SrCuSb (space group P63/mmc, hexagonal) was studied in HSE06 hybrid DFT, where its computed E_g equals 0.5 eV. Within HSE06 hybrid DFT, ScZrSnC (space group P63mc) is found to have a density of states within about 0.2 eV of the Fermi energy of 0.218 states/eV per atom. Within optB88-vdW, the (100) Nb5In2 surface (space group C2/m, monoclinic) (14.9 Å film) is found to have a work function Φ of 4.1 eV. Substitutional I on the Se site (site 4 of 4) in Pb5Sn2Se7 (space group C2/m, monoclinic) (1 in 14) was studied in PET-MAD-S 1.6 (machine-learned potential), where its ΔE_sub equals 0.3 eV. Within DFT (PBEsol), Ca4TeSF4 (space group Cmmm) (remark: doubtful: it relaxed to a cell whose proportions differ from the given one's by over 8%) is found to have an atomic volume of 18 Å^3/atom. Within vdW-DF2, the (110) Mg4AgGa5 surface (space group P4/mmm, tetragonal) (8.4 Å film) is found to have a computed E_g of 0.0 eV. the (110) TiVCrMn surface (space group P4mm, tetragonal) (4.1 Å film) was studied in vdW-DF2 (remark: doubtful: the cells may be in different spin or electronic states, so their differences needn't come from the stated change), where its density of states within about 0.2 eV of the Fermi energy equals 1.332 states/eV per atom. A (001) surface slab of Ca4LaSe5 (about 15 Å thick ({100} on the underlying cubic axes), with Sr for the outermost Ca) was studied in DFT (PBEsol), where its computed E_g equals 0.0 eV. Within HSE12, La2ZnCd2Ga2 (space group Cm, monoclinic) is found to have a density of states within about 0.4 eV of the Fermi energy of 0.425 states/eV per atom and an excess enthalpy over a mechanical mixture of C2/m La2Zn3Ga2 and C2/m La2Cd3Ga2 of -5.097 meV atom⁻¹. CoSeBr (space group C2/m) was studied in r²SCAN+rVV10, where its hole conductivity effective mass (directional harmonic mean) equals 2.004 m0. Within r2SCAN meta-GGA, substitutional Pt on the Pd site (4-fold site) in Pd3Te4 (space group I41/amd, tetragonal) (1 in 12) is found to have a ΔE_sub of 0.1 eV. Within HSE06 hybrid DFT, calcium hafnium sulfide (CaHfS3) (space group Pnma, orthorhombic) is found to have a heat of formation of -1.9 eV atom⁻¹.